Simulation summary

With vdW-DF-C09, we obtain for Cd$_3$SnS$_2$TeSe (Pmm2, orthorhombic) (remark: doubtful: it includes the strain energy of another functional's geometry) a mixing energy relative to Cd$_3$SnS$_2$Se$_2$ and Cd$_3$SnS$_2$Te$_2$ in the Pmm2 structure of 6.543 meV per atom.